First-principles data

Crystal; Space group; Case; Theory; Calculated smallest direct gap [eV]
Ti2SnSiO8; #44; -; AM05; 1.595
Ca2LaNbO6; #12; lattice parameters set to Sr2LaNbO6 values; GW (G₀W₀@r²SCAN); 4.739